compound, case, theory, remark, quadrupole coupling C_Q of ¹⁷O [MHz], field-gradient asymmetry η
a-InGaZnO4 at a low density of 5.24 g/cm³, "O atom (bonded to 3 In; 3.64 Å from the defect) at an O vacancy (charge 0; the missing O was bonded to 1 In, 1 Ga and 2 Zn; nearest metals Ga at 1.5 Å, In at 1.9 Å, Zn at 2.4 Å, Zn at 2.5 Å and Zn at 3.6 Å)", r2SCAN, such values missed their lab check; a learned potential made the glass, 5.98, 0.50